Task: estimate the PBEsol ΔSCF on r²SCAN+rVV10 geometries result for a surface Ru atom (bonded to 9 Ru, and to N of the adsorbate; 1.2 Å below the adsorbate-free surface's top heavy atom) beside intact adsorbed tBuNH2 on Ru(0001)-(2×2) with 0.25 ML of O in hcp sites (coverage 0.99 per nm²) (remark: its lab check passed, but had no case like this).
Answer: Ru 3d5/2 core-electron binding energy (CEBE) from E$_F$ on a scale anchored to one measured line 279.73 eV and ΔBE(Ru 3d5/2) vs. the substrate peak -0.26 eV